First-principles data

| formula | space group | system | theory | remark | result |
|---|---|---|---|---|---|
| the gas-phase dissociative ionization e⁻ + SiF(OMe) → SiF + OCH3⁺ (rearranged) + 2 e⁻ | - | - | r2SCAN-D4//ωB97X-D3(BJ) | not checked against measurements | thermochemical reaction threshold ΔE(0 K) 12.18 eV |
| gaseous HfH3⁻ | - | singlet, anion of: hafnium trihydride | ωB97X-D3(BJ) | a ground state's spin is unsure | Hf Hirshfeld charge -0.22 e; Hirshfeld atomic charge of each H -0.26 e |
| hydrogen-passivated Si(100)-2×1 surface with a single H on every dimer atom | - | F atom (bonded to Si of the surface; one of 2 alike) of reacted XeF2 (split into Xe (with no bond to the surface) and 2 × F (on Si)), at a coverage of 0.85/nm² | PBEsol ΔSCF on r2SCAN+rVV10 geometries | its lab check passed, but had no case like this; other products may be lower | F 1s core-level binding energy (CLBE, from the surface's pre-adsorption vacuum level, aligned to one measured peak) 690.20 eV |
| ZnGaInO₄ | P2/m, monoclinic | Pt_Ga, ordered-cation model, N↑ − N↓ equivalent to 0 μB at q = +1 and 1 μB at q = 0 | HSE06 | such barriers missed their lab check, and real ones can be far lower | classical electron trapping barrier from configuration-coordinate potential energy curves, defect charge +1 before capture 0.08 eV; electron capture barrier from Marcus theory (initial charge state +1) 0.08 eV; classical hole capture barrier at charge 0 from the configuration coordinate diagram 0.02 eV; Marcus hole-capture barrier, q = 0 0.01 eV |
| step with initial state cyclo[CCCHCHCHCH]* and final state CCHCHCHCHC* on Ru (101̄5) | - | - | rev-vdW-DF2 | this method missed its lab check | forward barrier E_a,fwd, referenced to the adsorbed reactant 0.61 eV |
| beta-Si₃N₄ | - | Sb_N, charge +1, spin 1/2, on the N site with 3 Si at a mean 1.74 Å, about Cs symmetry, nucleus: N with 3 Si at 1.68 to 1.73 Å, 3.57 Å from the atom with the most spin | r2SCAN on HSE06 geometries | this charge is never the stable one; in a test radical the isotropic part was over 25% off the all-electron value | ¹⁴N isotropic hyperfine coupling constant 9.83 MHz; ¹⁴N anisotropic hyperfine constant b (A∥ = a + 2b) 1.12 MHz |
| loss of one H atom from adsorbed CH₃C to the surface, forming CH₂C* and H*, on Si-terminated WSi₂(112) in the tetragonal phase | - | - | harmonic transition-state theory on rev-vdW-DF2 | this method missed its lab check on barriers; the surface itself rearranges | log10 of the reverse rate coefficient in s⁻¹ per surface site at 300 °C, for unit coverages of the reacting species 4.0 |
| hydroxylated monoclinic HfO₂ (1̄11) facet with 2.3 terminal OH and 2.3 μ-OH groups per nm² | - | N atom (bonded to 3 F, and to Hf of the surface) of intact adsorbed NF3, at a coverage of 0.76/nm² | HSE06 ΔSCF on r2SCAN+rVV10 geometries | not checked against measurements; at best metastable, as a reacted form is lower; less sure, as electrons probably drifted into a level that the hole pulls down | N 1s BE shift from N with 3 bonded F neighbors in NF₃ vapor -1.30 eV |
| methylated amorphous SiO₂ as a model for SiOCH, with 2.8 Si–CH₃ nm⁻² and 1.4 OH nm⁻² | - | reaction O-H* + RuCpEt(CO)2 → O-RuEt(CO)2* + CpH (RuCpEt(CO)2 = dicarbonyl(cyclopentadienyl)(ethyl)ruthenium) at a full inhibitor layer of bis(dimethylamino)dimethylsilane (bound by SiMe2(NMe2)2 + H* → SiC4H12N* + C2H7N; 0.7 per nm²), 1.45 nm² supercell, gas pressure 10 Pa | transition-state theory on optB88-vdW//r2SCAN+rVV10 | not checked against measurements; one patch of a glass that a learned potential made; the slab may have a lower form; with estimated vibrations | log10 of the net rate per site in s⁻¹ at 150 °C, for this reaction in the absence of competing ones -12.6; log10 of the net rate per site in s⁻¹ at 250 °C, for this reaction in the absence of competing ones -9.7; log10 of the net rate per site in s⁻¹ at 350 °C, for this reaction in the absence of competing ones -8.0 |
| the gas-phase dissociation MnI(CO)2⁻ → MnI(CO)⁻ + CO | - | - | ωB97M-V//ωB97X-D3(BJ) | not checked against measurements; spin-contaminated | energy change on dissociation at 0 K 1.10 eV |
| zinc-blende SiC | - | Taᵢ | r2SCAN with HSE06 band edges | a lower state may be missing; spin-orbit coupling matters here, and is left out; less sure for a partly filled d or f shell; an unsure finite-size correction | trap level E_t − E_v (2+/3+) 1.21 eV; trap depth E_c − E_t (2+/3+) 1.02 eV |
| heterogeneous reaction Mo(C₆H₆)₂(gas) + 6 H₂(gas) → Mo(solid) + 6 C₂H₄(gas) | - | - | rev-vdW-DF2 | this method missed its lab check, putting depositions too far uphill | reaction energy (electronic) -0.09 eV; ΔG_rxn (200 °C, each gas at 1 bar) 0.18 eV; ΔG_rxn (300 °C, each gas at 1 bar) 0.07 eV; ΔG_rxn (400 °C, each gas at 1 bar) -0.02 eV |
| Ti(CH3CH(CH3)OH)(CH3CH(CH3)O)N adsorbed on N/Ti-terminated TiN(100) | - | - | rev-vdW-DF2 | this method missed its lab check | energy of formation from Ti(s), CH₄(g), H₂O(g), NH₃(g) and H₂(g) 1.21 eV |
| otherwise H-covered Ge(001)-2×1 | - | reaction SiCl2(g) → SiCl2* (addition to dangling bonds; the Si atom bridges the two sites) at the two atoms of one dimer (bare Ge and bare Ge), 2.56 nm² cell | r2SCAN+rVV10 | this method missed its lab check on barriers; no saddle was found; the barrier from the intact adsorbed state is unknown | activation barrier from the start of the path 0.00 eV |
| wurtzite GaN with Lu on 16.7% of the cation sites | - | (0001) film at +1% biaxial strain, one quasi-random Ga40Lu8N48 cell, uniform polarization reversal through the layered hexagonal structure | r²SCAN | not checked against measurements | polarisation switching barrier 405.1 meV per formula unit; energy difference between the reversed and initial states at fixed dopant positions 1.0 meV per formula unit; P_s along c (ΔP/2) 118.4 μC/cm² |
| P42/nmc-phase Hf₀.₅Zr₀.₅O₂ whose cation sites are 6.25% Ga and whose O sites are 1.56% vacant, the vacancies compensating the dopant | - | Hf₁₅Zr₁₅Ga₂O₆₃ SQS supercell, one configuration, matched to the polar phase's (111) plane at +1% biaxial strain, own lowest-energy orientation | LDA | not checked against measurements; the tetragonal cell is distorted, and is tetragonal only on average | calculated electronic band gap (counting any defect levels) 4.1 eV |
| one Cl atom filling a single Si vacancy 4.4 Å beneath the Co/Si-terminated (100) facet of CoSi | - | - | rev-vdW-DF2 | this method missed its lab check on pure metals; the clean slab may be magnetic; run without spin, though it may be magnetic | Cl-for-Si substitutional energy with μ(Cl) = E(HCl, gas) − ½E(H₂, gas) and μ(Si) = E(solid Si) per atom 4.76 eV |
| rocksalt GaN co-doped with 2.08% Mg on the cation sublattice and 2.08% O on the anion sublattice | - | stress-free, Ga₄₇MgN₄₇O SQS supercell, one configuration | r2SCAN+rVV10 | - | mean Bader charge on Ga atoms 1.77 e; mean Bader charge on Mg atoms 1.73 e; mean Bader charge on N atoms -1.77 e; mean Bader charge on O atoms -1.45 e |
| rock salt GaN with Be on 12.5% of the cation sites and compensating vacancies on 4.17% of the N sites | - | stress-free, one quasi-random Ga42Be6N46 cell | r2SCAN+rVV10 | - | effective number of nearest neighbors of Ga 5.3; mean bond length around Ga 2.073 Å; effective number of nearest neighbors of Be 3.1; mean bond length around Be 1.715 Å; effective number of nearest neighbors of N 4.8; mean bond length around N 2.010 Å |
| CuAu-I ordered GaInAs₂ | P4̄m2, tetragonal | Ir_Ga, spin state with total moment 0 μB for defect charge +2 and 1 μB for defect charge +1 | DD-r2SCAN | from an extrapolated curve; such barriers missed their lab check, and real ones can be far lower | classical electron trapping barrier from configuration-coordinate potential energy curves, defect charge +2 before capture 0.32 eV |
| single gas-phase pair of neutral Ar and Tl atoms | - | lowest electronic state found, head-on collision, vs. center-of-mass energy | scalar-relativistic MP2 | not checked against measurements | apsis of the collision at 300 eV 0.873 Å; apsis of the collision at 1000 eV 0.630 Å |
| a-In–Ga–Zn–O with cation ratio In:Ga:Zn = 5:1:6 | - | O atom (bonded to 2 In and 1 Zn; to 2 In and 2 Zn without the defect; 2.94 Å from the defect) at interstitial H (charge -1; as H on metal; nearest metals Zn at 1.6 Å, Zn at 1.7 Å, In at 2.7 Å, In at 3.4 Å and Ga at 3.6 Å) | HSE06 on r2SCAN geometries | such values missed their lab check; a learned potential made the glass; usually not the lowest form at this charge; includes a lasting rearrangement of the glass | C_Q(¹⁷O) 4.75 MHz |
| O interstitial defect in amorphous In₂O₃ | - | charge -2, as an oxide ion, with O bonded to In at 2.15 Å, In at 2.17 Å, In at 2.24 Å, In at 2.26 Å | r²SCAN | a learned potential made the glass | highest harmonic vibrational frequency of the defect atoms (host fixed) 504 cm-1; atoms-in-molecules (AIM) charge on that oxygen atom -1.30 e |
| benzotriazole adsorbed on amorphous Al2O3 with 7.2 OH per nm² | - | intact molecule, surface coverage 0.90 nm^-2 | HSE06-D3//r2SCAN+rVV10 | not checked against measurements; one small patch, and a learned potential made the glass; the surface is metastable, as it has a lower form | adsorption energy, defined as E(adsorbate/surface) − E(surface) − E(free adsorbate) -1.48 eV |